First-principles data

ωB97M-V//ωB97X-D3(BJ) run on gas-phase dissociative electron attachment e⁻ + Se(SiMe3)Cl → SeCl + SiMe3⁻ (remark: not checked against measurements) finished: E_th (thermochemical, 0 K) = 2.49 eV
r2SCAN run on monoclinic HfO2 (P21/c), interstitial H next to interstitial O, charge +1, on the O site with 3 Hf at 2.04 to 2.14 Å (remark: such values missed their lab check, which had only other elements; the frozen core may make Hf's shifts 10 to 20% too large) finished: initial-state Hf 4f core-level shift ΔE_B with respect to the perfect crystal for the atom at 1.7 Å from the defect centre = 0.46 eV, initial-state Hf 4f core-level shift ΔE_B with respect to the perfect crystal for the atom at 2.2 Å from the defect centre = 0.45 eV, initial-state Hf 4f core-level shift ΔE_B with respect to the perfect crystal for the atom at 2.4 Å from the defect centre = 0.39 eV, initial-state Hf 4f core-level shift ΔE_B with respect to the perfect crystal for the atom at 3.5 Å from the defect centre = 0.44 eV, initial-state Hf 4f core-level shift ΔE_B with respect to the perfect crystal for the atom at 4.1 Å from the defect centre = 0.19 eV
r2SCAN run on interstitial oxygen impurity at the asymmetric Σ75 (3 4̄ 0)/(2 1̄1 10) grain boundary with 52.2° misorientation in RuAl (CsCl structure), site ranked 66 of 127 from the most stable by a learned potential, 0.75 solute atoms per nm² finished: nearest-neighbor O-Al distance (shortest) = 1.76 Å, QTAIM (Bader) atomic charge of the O solute = -1.50 e, volume of the O solute's Voronoi cell = 9.4 Å^3
HSE06 on r2SCAN geometries run on low-density a-InGaZnO₄ (ρ = 5.53 g/cm³), O atom (neighbours Ga at 1.88 Å (which has 4 O), Zn at 1.91 Å (5 O), In at 2.06 Å (5 O); 2.45 Å from the defect) at an O vacancy holding one H (charge -1; as H on metal; the missing O was bonded to 1 In, 1 Ga and 2 Zn; nearest metals Zn at 1.9 Å, Ga at 1.9 Å, In at 2.3 Å, Zn at 2.4 Å and Ga at 3.5 Å) (remark: such values missed their lab check; a learned potential made the glass; it may ionize in a larger cell; metals trap two of the electrons, and in HSE06 such forms are almost never as stable as charge +1) finished: ¹⁷O QCC (C_Q) = 6.22 MHz, quadrupolar asymmetry parameter η_Q = 0.20